Calculated properties

Calculations on an N atom (in C10H30N5Ta; bonded to 2 C and Ta, and to Ga of the surface; one of 2 alike) of reacted Ta(NMe2)5 (split into C8H24N4Ta (on Ga and O) and C2H6N (on Ga)) on bare a-InGaZnO$_{4}$ (coverage 0.86 per nm²) with r2SCAN on r2SCAN+rVV10 geometries (remark: one small patch, and a learned potential made the glass; other products may be lower) yield an initial-state Bader charge of N (no core hole) of -1.26 e, a net Bader charge of the core-ionized nitrogen atom, core-hole charge included of -1.19 e, a core-hole-induced increase in the adsorbate's Bader electron count (overestimates CT) of 0.24 and a full span of initial-state N 1s XPS shifts within the set of like atoms (highest − lowest) of 0.11 eV.